DFT results

The C–C complex (C_{B}–C_{B}) in zinc blende boron nitride (charge +1, spin 1/2, about Cs symmetry, nucleus: B with 4 N at 1.54 to 1.60 Å, 2.55 Å from the atom with the most spin, mean of 2 alike) was studied in HSE06 hybrid DFT, where its nuclear quadrupole coupling constant of ¹¹B equals 0.51 MHz, its ηQ equals 0.80, its integrated spin magnetization in the atom's Voronoi volume equals 0.009 electrons, its integrated s spin density inside the atomic PAW sphere equals 0.001 electrons and its p-orbital spin population in the atom's PAW sphere equals 0.005 electrons.